1. polar orthorhombic (Pca21) ZrO2 with Ta on 12.5% of the cation sites and compensating vacancies on 3.12% of the cation sites, stress-free, one quasi-random Zr27Ta4O64 cell: r2SCAN+rVV10 mean Born effective charge of Ta 6.44 e, mean Born effective charge of Zr 5.39 e, mean Born effective charge of O -2.67 e